Calculated properties

compound, system, theory, remark, (0/2−) thermodynamic transition level below the conduction band edge [eV], (0/−) thermodynamic transition level below the conduction band edge [eV], (−/2−) thermodynamic transition level below the conduction band edge [eV]
interstitial O2 molecule in InGaZnO4 (amorphous), "at a site beside a void where it rests at charge 0 as a triplet O2 molecule, with O bonded to Zn at 2.47 Å, and O bonded to In at 2.52 Å, In at 2.59 Å", DFT-r2SCAN, "a learned potential made the glass; not checked against measurements, and a related check on crystals missed; one site in one model", 0.51, 0.68, 0.35